## OH-terminated α-cristobalite SiO₂(101) bearing 4.9 single Si–OH groups per square nanometer, C atom (in C2H5F4W; bonded to 2 H, C and W) of the adsorbed product of the step O-WF5* + BEt3 → O-WEtF4* + BEt2F (earlier: WF6 binds at O-H and loses F as HF), adsorbate coverage of 0.61 per nm²
r2SCAN ΔSCF on r2SCAN+rVV10 geometries results
remark: not checked against measurements; the product may have lower forms
core-level C 1s binding-energy shift (relative to C bonded to 3 H and C in gaseous BEt3): -0.32 eV
initial-state part of the C 1s shift (relative to C bonded to 3 H and C in gaseous BEt3): 1.12 eV
final-state (screening) part of the C 1s shift (relative to C bonded to 3 H and C in gaseous BEt3): -1.44 eV

## bare Mo(110) slab, C atom (in C8H10O2Ru; bonded to 2 H, C and Ru; one of 2 alike) of the adsorbed product of the step Ru(dmbd)(CO)3 → Ru(dmbd)(CO)2* + CO* (dmbd = 2,3-dimethylbutadiene), adsorbate coverage of 0.89 per nm²
RPBE ΔSCF on r2SCAN+rVV10 geometries results
remark: not checked against measurements; the product may have lower forms
core-level C 1s binding-energy shift (relative to C bonded to 2 H, C and Ru in gaseous Ru(dmbd)(CO)3, after adding the adsorbate-free surface's work function): -1.66 eV

## bare Ru(0001), C atom (bonded to H and 2 C, and to Ru of the surface; C-C 1.44 Å, C-surface Ru 2.17 Å; one of 2 alike) of intact adsorbed PhSH, coverage 0.99 per nm²
RPBE ΔSCF on r2SCAN+rVV10 geometries results
remark: not checked against measurements; at best metastable, as a reacted form is lower
core-level C 1s binding-energy shift (relative to C bonded to H and 2 C in gaseous PhSH, 1.39 and 1.39 Å from its heavy neighbours, after adding the adsorbate-free surface's work function): -1.10 eV

## hydroxylated monoclinic HfO2(-111), with 2.3 terminal OH and 2.3 bridging OH per nm², C atom (bonded to 3 H and Al; C-Al 1.95 Å) of intact adsorbed AlMe2Cl, coverage 0.76 per nm²
PBEsol ΔSCF on r2SCAN+rVV10 geometries results
remark: not checked against measurements
core-level C 1s binding-energy shift (relative to C bonded to 3 H and Al in gaseous AlMe2Cl): -1.80 eV

## α-aluminium oxide, nearest-neighbor C_{O}–C_{O} pair, charge +2, atom: C with 1 C at 1.25 Å and 2 Al at 2.06 to 2.19 Å, part of the defect
HSE06 ΔSCF on r2SCAN geometries results
remark: such values missed their lab check
core-level C 1s binding-energy shift (relative to C on Al's site at charge +1): -5.76 eV

## clean Si(100)-p(2×2) with buckled dimers, C atom (in C6H7; bonded to 3 H and C) of reacted Pt(MeCp)Me3 (split into C8H13Pt (on Si) and CH3 (on Si)), adsorbate coverage of 0.85 per nm²
PBEsol ΔSCF on r2SCAN+rVV10 geometries results
remark: not checked against measurements; other products may be lower
core-level C 1s binding-energy shift (relative to C bonded to 3 H and C in gaseous Pt(MeCp)Me3): -0.82 eV

## bare, unpassivated NiSi(010) (space group No. 62, Pnma setting, b shortest), C atom (bonded to H, C and S, and to Ni of the surface) of intact adsorbed thiophene, adsorbate coverage of 0.89 per nm²
r2SCAN ΔSCF on r2SCAN+rVV10 geometries results
remark: not checked against measurements; the thin slab distorts; the surface is metastable, as it has a lower form
core-level C 1s binding-energy shift (relative to C bonded to H, C and S in gaseous thiophene, after adding the adsorbate-free surface's work function): -1.11 eV
initial-state part of the C 1s shift (relative to C bonded to H, C and S in gaseous thiophene, after adding the adsorbate-free surface's work function): 1.63 eV
final-state (screening) part of the C 1s shift (relative to C bonded to H, C and S in gaseous thiophene, after adding the adsorbate-free surface's work function): -2.74 eV

## β-Si₃N₄(0001) slab terminated by 6.0 NH₂ and 6.0 NH per square nanometer of surface, C atom (in C2H6In; bonded to 3 H and In; one of 2 alike) of the adsorbed product of the step N-H* + InMe3 → N-InMe2* + CH4, adsorbate coverage of 0.67 per nm²
r2SCAN ΔSCF on r2SCAN+rVV10 geometries results
remark: not checked against measurements; the product may have lower forms
core-level C 1s binding-energy shift (relative to C bonded to 3 H and In in gaseous InMe3): -2.03 eV
initial-state part of the C 1s shift (relative to C bonded to 3 H and In in gaseous InMe3): -1.02 eV
final-state (screening) part of the C 1s shift (relative to C bonded to 3 H and In in gaseous InMe3): -1.01 eV